Computed values

- amorphous InGaZnO4 (cooled at 270 K/ps), hydroxyl's O at interstitial H (charge +1): HSE06 on r²SCAN geometries (remark: such values missed their lab check; a learned potential made the glass; some sites include a lasting rearrangement of the glass) size of the quadrupole coupling C_Q of ¹⁷O (mean over 32 sites) 5.61 MHz, size of the quadrupole coupling C_Q of ¹⁷O (lowest of 32 sites) 2.80 MHz, size of the quadrupole coupling C_Q of ¹⁷O (highest of 32 sites) 7.21 MHz, scatter (1σ) of the size of the quadrupole coupling C_Q of ¹⁷O (over 32 sites) 0.97 MHz, size of the quadrupole coupling C_Q of ¹⁷O (mean over the 6 sites where it's bonded to 2 In and 1 Zn) 5.40 MHz, size of the quadrupole coupling C_Q of ¹⁷O (mean over the 4 sites where it's bonded to 1 In and 1 Ga) 6.38 MHz